DFT results

formula, symmetry, system, functional, remark, e²Qq/h (⁵⁵Mn) [MHz]
wurtzite GaN, P6_3mc, "Ga-site Mn neighboring Ga-site Zn (Mn(Ga)–Zn(Ga)), charge +1, spin 1, about Cs symmetry, nucleus: Mn with 4 N at 1.75 to 1.83 Å, part of the defect and with the most spin", r2SCAN on HSE06 geometries, not checked against measurements, 8.56